Calculated properties

metal-insulator-metal stack (amorphous HfO2, W(110) electrodes, O excess of 6.2 atoms/nm²), O atom (bonded to 4 Hf at 2.11 to 2.32 Å; 2.5 Å from the defect's centre; 3.5 Å into the amorphous HfO2 from the electrode's outer plane) at H on O's site (1.3 Å outside the electrode's outer plane) in a stack by LAK ΔSCF on r2SCAN geometries (remark: atoms' shifts narrowly missed their lab check; one small model of the interface; the stack has a lower, rebuilt form) => defect-induced shift in the O 1s binding energy of the same atom 0.11 eV
alpha-quartz SiO2 (space group P3221), Ga on Si's site next to interstitial Li, charge -1, spin 1/2, about C1 symmetry, nucleus: O with 2 Si at 1.60 to 1.61 Å, 3.35 Å from the atom with the most spin by HSE06 (remark: this charge is never the stable one) => isotropic part of the ¹⁷O hyperfine tensor -32.1 MHz, A_dip(¹⁷O) (A∥ = A_iso + 2A_dip) -1.96 MHz, quadrupolar coupling constant χ of oxygen-17 -5.65 MHz, asymmetry parameter η 0.14, N↑ − N↓ in the atom's Voronoi cell 0.050 electrons, local s-channel spin population (PAW-sphere projection) 0.003 electrons
amorphous In3GaZn2O8 with an amorphous Al2O3 overlayer, Al atom (bonded to 5 O at 1.82 to 2.06 Å; 2.3 Å from the defect's centre; 5.5 Å into the amorphous Al2O3 from the other interface) at an O vacancy (charge +2; 4.2 Å into the amorphous Al2O3 from the interface) in a stack by r2SCAN ΔSCF on HSE06 geometries (remark: atoms' shifts narrowly missed their lab check; one small model of the interface; includes a wider rearrangement of the stack; an unsure alignment; the frozen core made Al's shifts 12% off in test molecules) => defect-induced shift in the Al 2p binding energy of the same atom 0.70 eV
solid Al2(C11H23NO3)2(Me)2 (C11H23NO3 has SMILES COCCN(CC(C)(C)[O-])CC(C)(C)[O-]), molecular crystal, space group P-1, 1 formula unit per primitive cell by r2SCAN-D4//rev-vdW-DF2 (remark: the same calculation in rev-vdW-DF2 missed its lab check on differences between like compounds; melting and decomposition are ignored; this method overstates metal-organics' vapor pressures, on average over tenfold) => decadic logarithm of the saturation pressure p_sat in Pa at 25 °C -8.4, decadic logarithm of the saturation pressure p_sat in Pa at 200 °C 2.3, decadic logarithm of the saturation pressure p_sat in Pa at 250 °C 4.0, decadic logarithm of the saturation pressure p_sat in Pa at 300 °C 5.5, T_sub at a vapor pressure of 1 Torr 468 K